{"compound": "gaseous Ge(SH)3⁻", "system": "singlet, anion of: tris(sulfanyl)germanium", "method": "ωB97X-D3(BJ)", "Hirshfeld atomic charge of Ge [e]": -0.05, "charge per SH group (Hirshfeld) [e]": -0.31}
{"compound": "gaseous Ge(OEt)3", "system": "name: triethoxogermanium", "method": "ωB97X-D3(BJ)", "Hirshfeld atomic charge of Ge [e]": 0.47, "Hirshfeld charge on each ethoxo ligand [e]": -0.16, "Hirshfeld spin population on the Ge atom": 0.60, "Hirshfeld spin population on each ethoxo ligand": 0.13}
{"compound": "gaseous GeCl2(OH)2", "system": "name: dichlorodihydroxygermane", "method": "ωB97X-D3(BJ)", "Hirshfeld atomic charge of Ge [e]": 0.54, "Hirshfeld atomic charge of each Cl [e]": -0.14, "Hirshfeld (stockholder) charge on each hydroxo group [e]": -0.13}
{"compound": "gaseous GeCl2(NH3)⁻", "system": "doublet, in loosely held pieces, anion of: amminedichlorogermanium", "method": "ωB97X-D3(BJ)", "Hirshfeld atomic charge of Ge [e]": -0.18, "Hirshfeld atomic charge of each Cl [e]": -0.37, "Hirshfeld spin population on the Ge atom": 0.84, "Hirshfeld spin on each Cl": 0.07}